Li1 Na14 in P42/mnm, tetragonal by r2SCAN → mean atomic volume 36.9 Å^3/atom